Computed values

## GdLaO₂ [R3̄m, rhombohedral], temperature: 300
Boltzmann equation in PET-OMat, on a structure that the potential relaxed and DFT didn't results
MLIP-predicted mean relative line width of the phonon modes at 300 K from the Peierls-Boltzmann equation: 0.48 %
MLIP-BTE fraction of phonon thermal conductivity arising from intermode tunneling at 300 K: 0.39 %
τ_4ph⁻¹/τ_tot⁻¹ for heat-carrying phonons at T = 300 K (machine-learned potential, Boltzmann equation): 38.3 %
mean free path above which phonons carry half of the heat at 300 K (Boltzmann transport, machine-learned potential): 61.3 nm